According to PBE+D3(BJ), Br_{S} in MoTiS₂Se₂ (P6̄m2) (1 in 8) has a substitution energy of -0.33 eV.
According to SCAN, Ge_{P} in sodium tin phosphide NaSnP (Cmc2₁) (under +1% of biaxial strain in the (10-10) plane (on the ordered crystal's own axes), 1 in 8) (remark: doubtful: it includes the strain energy of another functional's geometry) has a substitution energy of 1.35 eV.
At the PBE level, the (112̄0) surface plane of beryllium palladium fluoride BePdF₆ (R3̄) (7.2 Å film) shows a mean distance to the nearest neighbour of 1.726 Å, a distance between the film's outermost nuclei of 7.150 Å and a shortest distance between two atoms of 1.569 Å.
At the PBE level, the (112̄0) surface plane of intermetallic PdNiIn₃ (P3m1) (8.9 Å film) shows a work function of 4.12 eV.
At the PET-OMat-S (machine-learned potential) level, the lead tin telluride PbSnTe₂ (R3̄m) shows a volume of 34.2 Å³ per atom.
At the PET-OMAD-S (machine-learned potential) level, a neutral N vacancy in TiN (I4/mmm) (under +0.75% of biaxial strain in the (001) plane, 54-atom cell, Ti-rich) shows a defect formation energy of -1.15 eV.
At the PBE level, the (11-20) surface of In3AsSb2 (P3m1) (6.8 Å film) (remark: doubtful: it includes the strain energy of another functional's geometry) shows a surface energy of 0.36 J/m².
According to r2SCAN, a nanosheet of In₂SbI (P6₃mc) (1 layer) (remark: doubtful) has an ionization potential of 4.69 eV.